Calculated properties

Calculations on cubic BAs (F-43m) (sheared along [11-2] on (111) with all other stress components relaxed to a constant 2 GPa hydrostatic tension, stress and strain in excess of their hydrostatic values) with RPBE yield a shear component of the Cauchy stress at an imposed shear strain of 21% of 15.4 GPa, a shear component of the Cauchy stress at an imposed shear strain of 24.5% of 16.4 GPa, a shear component of the Cauchy stress at an imposed shear strain of 28% of 17.2 GPa, a shear component of the Cauchy stress at an imposed shear strain of 31.5% of 17.6 GPa, a shear component of the Cauchy stress at an imposed shear strain of 35% of 17.9 GPa and a shear component of the Cauchy stress at an imposed shear strain of 38.5% of 17.9 GPa.
With GGA-PBEsol, we obtain for TiO2 (P42/mnm) (rutile-type structure, in shear on (001) along [010], other stresses relaxed) (remark: past the first instability in r2SCAN) a shear component of the Cauchy stress at an imposed shear strain of 33.2% of 3.89 GPa and a shear component of the Cauchy stress at an imposed shear strain of 35% of 6.09 GPa.
With GGA-PBEsol, we obtain for cubic VN (Fm-3m) ((111)[11-2] shear loading, all other σij = 0) (remark: in r2SCAN the structure is unstable, or nearly so, even before it's strained) a shear component of the Cauchy stress at an imposed shear strain of 42% of 51.2 GPa, a shear component of the Cauchy stress at an imposed shear strain of 45.5% of 52.6 GPa, a shear component of the Cauchy stress at an imposed shear strain of 49% of 53.1 GPa, a shear component of the Cauchy stress at an imposed shear strain of 52.5% of 52.9 GPa, a shear component of the Cauchy stress at an imposed shear strain of 56% of 52.0 GPa and a shear component of the Cauchy stress at an imposed shear strain of 59.5% of 50.0 GPa.
Calculations on hexagonal WS2 (P63/mmc) (polytype 2H, shear plane (10-10), shear direction [-12-10], other σij = 0) with optB88-vdW yield a shear component of the Cauchy stress at an imposed shear strain of 1.4% of 1.24 GPa, a shear component of the Cauchy stress at an imposed shear strain of 3.5% of 3.07 GPa, a shear component of the Cauchy stress at an imposed shear strain of 7% of 5.93 GPa and a shear component of the Cauchy stress at an imposed shear strain of 10.5% of 8.37 GPa.
With RPBE, we obtain for a periodically ordered alloy containing 1 Be_In per 8 In lattice sites in InP (F-43m) (F-43m In7BeP8 cell, zero net charge, (111)[11-2] shear deformation with all other strains free to relax) a shear component of the Cauchy stress at an imposed shear strain of 1.4% of 0.30 GPa, a shear component of the Cauchy stress at an imposed shear strain of 3.5% of 0.72 GPa, a shear component of the Cauchy stress at an imposed shear strain of 7% of 1.40 GPa, a shear component of the Cauchy stress at an imposed shear strain of 10.5% of 2.02 GPa, a shear component of the Cauchy stress at an imposed shear strain of 14% of 2.58 GPa and a shear component of the Cauchy stress at an imposed shear strain of 17.5% of 3.06 GPa.
Calculations on hexagonal SiC (P63mc) (polytype 6H, shear plane (10-10), shear direction [-12-10], other σij = 0) with RPBE yield a shear component of the Cauchy stress at an imposed shear strain of 21% of 30.8 GPa, a shear component of the Cauchy stress at an imposed shear strain of 24.5% of 32.5 GPa, a shear component of the Cauchy stress at an imposed shear strain of 28% of 33.2 GPa, a shear component of the Cauchy stress at an imposed shear strain of 31.5% of 32.9 GPa and a shear component of the Cauchy stress at an imposed shear strain of 35% of 31.8 GPa.
Calculations on cubic MgAl2O4 (Fd-3m) (spinel structure, sheared along [-1-12] on (111), with the other stress components free to relax) with r²SCAN (remark: past the first instability in r2SCAN) yield a shear component of the Cauchy stress at an imposed shear strain of 24.5% of 19.9 GPa, a shear component of the Cauchy stress at an imposed shear strain of 28% of 20.8 GPa, a shear component of the Cauchy stress at an imposed shear strain of 31.5% of 20.7 GPa and a shear component of the Cauchy stress at an imposed shear strain of 35% of 19.0 GPa.
Calculations on hexagonal MoP (P-6m2) (WC-type crystal, [1-100] shear loading on (0001), cell otherwise free to relax) with GGA-PBEsol yield a shear component of the Cauchy stress at an imposed shear strain of 1.4% of 2.57 GPa, a shear component of the Cauchy stress at an imposed shear strain of 3.5% of 6.36 GPa, a shear component of the Cauchy stress at an imposed shear strain of 7% of 12.3 GPa, a shear component of the Cauchy stress at an imposed shear strain of 10.5% of 17.5 GPa, a shear component of the Cauchy stress at an imposed shear strain of 14% of 21.2 GPa and a shear component of the Cauchy stress at an imposed shear strain of 17.5% of 23.0 GPa.